| compound | system | functional | remark | ΔEB(In 1s, initial state) with respect to the pristine-film In average [eV] | ΔEB(In 1s, initial state) with respect to the same site in the defect-free cell [eV] |
|---|---|---|---|---|---|
| amorphous InGaZnO4 | In atom (bonded to 6 O; to 5 O without the defect; 2.61 Å from the defect) at interstitial H (charge -1; as a hydroxyl; nearest metals Ga at 2.4 Å, In at 2.6 Å, Ga at 2.7 Å, Zn at 2.8 Å and In at 3.3 Å) | r2SCAN | not checked against measurements; a learned potential made the glass; it may ionize in a larger cell; metals trap two of the electrons, and in HSE06 such forms are almost never as stable as charge +1; without the cell's charged background, about 0.2 eV higher per unit of positive charge; with the core hole its sign may differ | 0.12 | -0.11 |